Computed values

a-Si<sub>3</sub>N<sub>4</sub> with 4.3 NH<sub>2</sub>/nm² and 4.3 NH/nm², reaction [C5H7O2]* + Ru(dmpd)2 → dmpd* + [C5H7O2]Ru(dmpd) (Ru(dmpd)2 = bis(2,4-dimethylpentadienyl)ruthenium) at a full inhibitor layer of acetylacetone (enol) (bound by Hacac + NH2* → C5H7O2* + NH3; 3.4 per nm²), less one molecule per cell,, 1.16 nm² periodic slab, gas held at 10 Pa by transition-state theory on r2SCAN+rVV10 (remark: not checked against measurements; from a constrained structure, not a true saddle; its edge-sharing tetrahedra may be unusually reactive; one patch of a glass that a learned potential made; the final products' energy is unknown; the slab has a lower form; with estimated vibrations) => lg(r<sub>net</sub> / s⁻¹) per site, competing pathways excluded, T = 150 °C -77.8, lg(r<sub>net</sub> / s⁻¹) per site, competing pathways excluded, T = 250 °C -63.4, lg(r<sub>net</sub> / s⁻¹) per site, competing pathways excluded, T = 350 °C -53.5